{"compound": "Ba2 Co1 O5 Y1", "space_group": "P21", "method": "r2SCAN+U", "cell volume per atom [Å³/atom]": 16.4}
{"compound": "Mg1 Ru2 W1", "space_group": "Fm-3m", "method": "r2SCAN meta-GGA", "unscreened free-carrier plasma energy ħω_p [eV]": 2.26, "lowest bulk plasmon energy [eV]": 20.41, "solar-weighted absorptance of an optically thick sample [%]": 42, "visible light transmittance of a 10 nm film [%]": 10, "interband ε_2 averaged over 800–2500 nm": 25}
{"compound": "indium(III) telluride", "space_group": "P61", "experimental value": "In2Te3 (F-43m): formation enthalpy = -47.4 kcal/mol (298 K, combustion calorimetry)", "method": "r2SCAN+rVV10", "E_f [eV/atom]": -0.40}
{"compound": "Ba1 Cu2 Eu1 F2 S2", "space_group": "P4mm", "method": "HSE06 hybrid DFT", "calculated electronic band gap [eV]": 2.28}